First-principles data

CoSn2 [I4/mcm, #140] by r2SCAN meta-GGA -> per-axis rms displacement of Co atoms from equilibrium at 298 K 0.086 Å, per-axis rms displacement of Sn atoms from equilibrium at 298 K 0.079 Å
LuScO3 [P63cm, #185] by r2SCAN meta-GGA -> per-axis rms displacement of Lu atoms from equilibrium at 298 K 0.064 Å, per-axis rms displacement of Sc atoms from equilibrium at 298 K 0.062 Å, per-axis rms displacement of O atoms from equilibrium at 298 K 0.074 Å